Calculated properties

RhSe2 in Pnma, r2SCAN structure, axes b < c < a; r²SCAN+SOC + Boltzmann transport with a constant mean free path (remark: the same calculation in r2SCAN missed its lab check; it has a gap, or nearly one, in some functional, so may be no metal); apparent carrier conc. n_Hall at 295 K (from magnitude of avg. R_H) 0.209 ×10²² cm⁻³; 295 K Hall mobility per nm of MFP 2.14 cm² V⁻¹ s⁻¹
4H-SiC, phosphorus-hydrogen pair (P(C)–H(i)), 4H polytype, charge 0, on the C site with 4 Si at 1.89 Å, atom: Si with 1 H at 1.54 Å, 3 C at 1.87 to 1.88 Å and 1 P at 2.23 Å, 1.5 Å from the defect; DFT (r2SCAN); Si Bader charge q (ground state) 2.74 e; Δq_Bader(Si) relative to the pristine bulk 0.01 e
reaction Ti(C6H6)2(g) + 3 Al(C2H5)3(g) → Al3Ti(s) + 2 C6H6(g) + 9 C2H4(g) + 9/2 H2(g); CCSD(T) with measured sublimation enthalpies and rev-vdW-DF2's formation energy of the solid; reaction enthalpy at 298 K 5.44 eV
RuAl(110) with 1.0 F per nm² on its terrace, etch step *AlF2 + *F → AlF3(g) (the Al is an adatom, and takes F from the terrace), 1.00 nm² cell; rev-vdW-DF2//r²SCAN+rVV10 (remark: not checked against measurements; its electronic state is in doubt; r2SCAN+rVV10's magnetism here may be an artefact); reaction energy including product desorption 1.17 eV; E_rxn to the adsorbed product state -0.46 eV; E_des(product) 1.63 eV; E_rxn to the adsorbed product (lowest-energy configuration found) -0.45 eV; energy cost of releasing the gaseous product from its lowest adsorbed form found 1.62 eV